We ran r2SCAN ΔSCF on r2SCAN+rVV10 geometries on a C atom (bonded to 2 H, C and Al; one of 2 alike) of intact adsorbed AlEt3 on clean anatase TiO2(101) surface (areal coverage of 0.86 per square nanometer) (remark: not checked against measurements; at best metastable, as a reacted form is lower) and found that its core-level C 1s binding-energy shift (relative to C bonded to 2 H, C and Al in gaseous AlEt3) is -1.24 eV, its initial-state part of the C 1s shift (relative to C bonded to 2 H, C and Al in gaseous AlEt3) is -0.09 eV and its final-state (screening) part of the C 1s shift (relative to C bonded to 2 H, C and Al in gaseous AlEt3) is -1.15 eV.

When an O atom (bonded to 2 In and 1 Ga; 2.72 Å from the defect) at interstitial H (charge -1; as a hydroxyl; nearest metals Ga at 2.3 Å, In at 2.6 Å, In at 2.8 Å, Ga at 3.0 Å and In at 3.3 Å) in amorphous In-Ga mixed oxide with a molar In-to-Ga ratio of 3:1 is calculated with LAK on r2SCAN geometries (remark: such values missed their lab check; a learned potential made the glass; the structure isn't a minimum in HSE06; it may ionize in a larger cell; metals trap two of the electrons, and in HSE06 such forms are almost never as stable as charge +1; includes a lasting rearrangement of the glass), the quadrupole coupling C_Q of ¹⁷O is 4.57 MHz.

We ran HSE06 on N(O)-Ca(Hf) in monoclinic HfO2 (P21/c) (lowest-energy structure taken separately for each charge) (remark: the supercell may bias an open shell's anisotropy; not checked against measurements) and found that its slope of the formation energy with tensile biaxial strain in the (001) plane (charge 0) is -169 meV/% and its slope of the formation energy with tensile strain under uniaxial stress along [100] (charge 0) is -52 meV/%.

When a Ga atom (bonded to 4 O; 3.17 Å from the defect) at interstitial H (charge -1; as H on metal; nearest metals Ga at 1.7 Å, Ga at 1.9 Å, Ga at 2.8 Å, Ga at 3.2 Å and Ga at 3.3 Å) in amorphous Ga2O3 is calculated with LAK on r2SCAN geometries (remark: such values missed their lab check; a learned potential made the glass; usually not the lowest form at this charge), the quadrupole coupling C_Q of ⁷¹Ga is 20.3 MHz.

We ran r2SCAN on 4H-SiC (P63mc) doped with beryllium to 3.0×10²¹ cm⁻³ (6.25% of the carbon sites) (periodically repeated neutral dopants, k site coordinated by 4 Si, r2SCAN lattice constants of the pristine host, site symmetry 3m, no SOC) (remark: not checked against measurements; another form is close in energy, and other methods may prefer it; the valence band edge is ill-defined) and found that its shift on doping of the lowest level into which the valence band edge splits (majority spin) is -0.155 eV, its spectral weight of the lowest level into which the valence band edge splits (majority spin) is 66 %, its shift on doping of the second-lowest level into which the valence band edge splits (majority spin) is 2.051 eV and its spectral weight of the second-lowest level into which the valence band edge splits (majority spin) is 22 %.

When an O atom (bonded to 2 In and 2 Zn; 2.60 Å from the defect) at an O vacancy (charge 0; the missing O was bonded to 1 In and 2 Ga; nearest metals Ga at 1.5 Å, Ga at 1.8 Å, In at 2.9 Å, In at 2.9 Å and Zn at 3.2 Å) in a-In–Ga–Zn–O with cation ratio In:Ga:Zn = 1:2:1 is calculated with r2SCAN (remark: not checked against measurements; a learned potential made the glass; with the core hole its sign may differ), the initial-state O 1s binding-energy shift (relative to its element's mean in the defect-free film) is -0.24 eV and the initial-state O 1s binding-energy shift (relative to the same atom without the defect) is 0.21 eV.

We ran LDA on t-phase Hf0.5Zr0.5O2 (space group P42/nmc) with 3.12 cation% Sr and 6.25 cation% Ta (fully relaxed, single Zr15Hf14Ta2SrO64 SQS) (remark: not checked against measurements; the tetragonal cell is distorted, and is tetragonal only on average) and found that its theoretical band gap (counting any defect levels) is 3.7 eV.

We ran HSE06 on In(Si)-Ga(Si) in Si (M_tot = 0 μ_B at q = 0, M_tot = 1 μ_B at q = -1) and found that its transition level above valence band (0/-1) is 0.66 eV and its transition level below conduction band (0/-1) is 0.48 eV.

When a Ga atom (bonded to 6 O; 3.78 Å from the defect) at interstitial H (charge -1; as a hydroxyl; nearest metals Ga at 2.3 Å, Ga at 2.4 Å, Ga at 2.6 Å, Zn at 2.7 Å and Ga at 3.1 Å) in amorphous Ga-Zn mixed oxide with a molar Ga-to-Zn ratio of 5:1 is calculated with HSE06 on r2SCAN geometries (remark: such values missed their lab check; a learned potential made the glass; metals trap two of the electrons), the quadrupole coupling C_Q of ⁷¹Ga is -17.1 MHz.

When SiH2Cl2* → SiHCl2* + H* on Cl-precovered, Si-terminated NiSi2(111) (8.7 Cl/nm²) (surface cell area 1.15 nm²) is calculated with harmonic transition-state theory on RPBE//rev-vdW-DF2 (remark: the surface itself rearranges; an adsorbed state may be short-lived), the log10 of the backward rate constant in s⁻¹ (300 °C, per site at unit coverages) is 5.3.

When an isolated slab with 6 metal-atom layers built from bulk P21/c Hf0.5Zr0.5O2 in the (001) orientation (Hf and Zr in alternate planes, 2×1 cell, bare, doped with 2 N for O and 1 O vacancy per 53 Å² cell, dopants in the outermost cation layer at the face with the lower vacuum level before doping) is calculated with r2SCAN+rVV10 (remark: not checked against measurements; the k-mesh can miss a band edge), the ionisation energy (face with the higher vacuum level before doping) is 7.88 eV, the ionisation energy (face with the lower vacuum level before doping) is 6.82 eV, the electron affinity (face with the higher vacuum level before doping) is 4.02 eV, the electron affinity (face with the lower vacuum level before doping) is 2.95 eV and the theoretical band gap (counting any surface states) is 3.9 eV.

We ran r2SCAN on a Ti(i) center in Al7BN8 (Cm) (alloy with an ordered atomic arrangement) (remark: the guest may have taken a host atom's site) and found that its distance from the Ti atom to its nearest neighbour, N (charge +2) is 1.95 Å and its distance from the Ti atom to its nearest neighbour, N (charge +1) is 2.06 Å.

We ran LAK on r2SCAN geometries on an H atom (neighbours In at 1.93 Å (which has 5 O), In at 2.05 Å (4 O); nearest O at 2.56 and 2.58 Å) at an O vacancy with one H 2.2 Å away (charge 0; as H on metal; the missing O was bonded to 2 In and 1 Ga; the metals nearest to the vacant site are Ga at 1.7 Å, In at 2.0 Å, In at 2.4 Å, Ga at 3.4 Å and Zn at 3.5 Å) in amorphous In-Ga-Zn oxide (In:Ga:Zn = 3:1:2) (remark: a learned potential made the glass; this form is never the stable one in HSE06) and found that its net s spin on the atom (in its PAW sphere) is 0.029 electrons.

When a Hf atom (bonded to 6 O at 2.08 to 2.19 Å; 2.2 Å from the defect's centre; 3.5 Å into the orthorhombic Hf0.5Zr0.5O2 from the interface) at an O vacancy (charge +1; spin moment 1 μB; 4.5 Å into the orthorhombic Hf0.5Zr0.5O2 from the interface) in a stack of Hf0.5Zr0.5O2 (orthorhombic, (100) orientation) on SiO2 (amorphous) is calculated with PBEsol ΔSCF on HSE06 geometries (remark: atoms' shifts narrowly missed their lab check; one small model of the interface; the alloy is an ordered stand-in; the frozen core made Hf's shifts 21% too large in test molecules), the initial-state part of the Hf 4f shift (relative to the mean line inside the orthorhombic Hf0.5Zr0.5O2 without the defect) is 0.37 eV.

When the reaction Rh(CO)2* → Rh(CO)* + CO* on Al/Rh-terminated RhAl(110) precovered with 5.9 Al(CH3) per nm² (surface cell area 1.01 nm²) is calculated with harmonic transition-state theory on optB88-vdW//rev-vdW-DF2 (remark: the same calculation in rev-vdW-DF2 missed its lab check on clean surfaces' barriers; the saddle has no imaginary mode on a rigid slab), the log10 of the forward rate constant in s⁻¹ (200 °C) is 6.7, the log10 of the forward rate constant in s⁻¹ (300 °C) is 7.8 and the log10 of the forward rate constant in s⁻¹ (400 °C) is 8.6.

We ran optB88-vdW on rev-vdW-DF2 geometries on an ordered monolayer of the amine C10H6F17N (R-NH2 → RNH2*, R = 1H,1H,2H,2H-perfluorodecyl) on unmodified RuAl (110) surface (grafting density 2.28 molecules/nm², 2 per simulation cell) (remark: not checked against measurements; r2SCAN+rVV10's magnetism here may be an artefact) and found that its reaction energy per molecule (from the uncoated surface and the gas, negative if favourable) is -2.26 eV.

We ran r2SCAN on a Zn atom (bonded to 4 O; 3.53 Å from the defect) at interstitial H (charge +1; as a hydroxyl; nearest metals Zn at 2.4 Å, Zn at 2.4 Å, Zn at 2.5 Å, Zn at 2.5 Å and Zn at 2.7 Å) in amorphous Ga-Zn mixed oxide with a molar Ga-to-Zn ratio of 1:5 (remark: not checked against measurements; a learned potential made the glass; without the cell's charged background, about 0.2 eV higher per unit of positive charge; with the core hole its sign may differ) and found that its initial-state Zn 1s binding-energy shift (relative to its element's mean in the defect-free film) is 0.16 eV and its initial-state Zn 1s binding-energy shift (relative to the same atom without the defect) is 0.47 eV.

We ran ωB97M-V//ωB97X-D3(BJ) on the product complex of the gas-phase protolysis Mo((CH3)3CN)2(N(CH3)2)2 + H2O2 → Mo((CH3)3CN)2(N(CH3)2)(OOH) + HN(CH3)2 (S = 0) (remark: not checked against measurements) and found that its enthalpy at 298 K relative to the separated reactants is -89.9 kJ/mol.

When Ru at the Rh(111)/TaN(0001) coincidence interface with Ta-terminated WC-type TaN (1.00 nm² of interface per solute atom, surface cell ratio 16:13, relative rotation 13.9°, residual TaN strain 1.5% / 1.5%) is calculated with RPBE (remark: not checked against measurements; an idealized interface, with no sites tried inside the TaN), the segregation energy from a substitutional site in bulk Rh (negative if bound) (most stable site) is 0.07 eV.

When Ga on Al's site next to N on O's site in α-Al2O3 (R-3c) (charge +3, C1 symmetry, local vibrational mode: the only one) is calculated with HSE06 at r2SCAN's lattice (remark: its lab check passed, but had no case like this; may lie within the host's longitudinal optical band), the harmonic wavenumber is 965 cm-1.

We ran r2SCAN on an In atom (bonded to 6 O; 3.64 Å from the defect) at an O vacancy with one H 3.2 Å away (charge -1; as H on metal; the missing O was bonded to 1 In and 2 Ga; the metals nearest to the vacant site are In at 1.7 Å, Ga at 1.7 Å, Ga at 2.2 Å, Ga at 2.6 Å and Ga at 3.5 Å) in amorphous In-Ga mixed oxide with a molar In-to-Ga ratio of 1:1 (remark: not checked against measurements; a learned potential made the glass; metals trap two of the electrons, and in HSE06 such forms are almost never as stable as charge +1; includes a lasting rearrangement of the glass; without the cell's charged background, about 0.2 eV higher per unit of positive charge; with the core hole its sign may differ) and found that its initial-state In 1s binding-energy shift (relative to its element's mean in the defect-free film) is -0.08 eV and its initial-state In 1s binding-energy shift (relative to the same atom without the defect) is 0.00 eV.

We ran RPBE on a single Mn adatom on Mo(110), with half a layer of O in threefold hollows (2×1) (including any reaction with the surface) (remark: the same calculation in r2SCAN+rVV10 missed its lab check; it reacts with the surface, and a lower structure may well be missing) and found that its binding energy against the free atom (positive if bound) is 2.06 eV.

When the metathesis reaction Ru(CH3)2Cl2 + Al(CH3)3 → Ru(CH3)3Cl + Al(CH3)2Cl in the gas phase is calculated with ωB97M-V on a saddle from the learned potential OrbMol-v2 (remark: not checked against measurements; DFT didn't confirm this saddle), the transition-state electronic energy relative to the separated reactants (singlet path) is -44.8 kJ/mol.

We ran PBEsol on HSE06 geometries on Al(Ge)-Al(Ge) in rutile GeO2 (P42/mnm) (charge 0, spin 1, about Cs symmetry, nucleus: O with 3 Ge at 1.89 to 1.90 Å, 4.84 Å from the atom with the most spin, mean of 2 alike) (remark: not a gapped ground state in this method) and found that its isotropic ¹⁷O hyperfine coupling a is -0.71 MHz, its axial ¹⁷O hyperfine coupling b (A∥ = a + 2b) is -2.71 MHz, its quadrupole coupling eQVzz/h of ¹⁷O is 7.14 MHz and its net spin on the atom (in its Voronoi cell) is 0.035 electrons.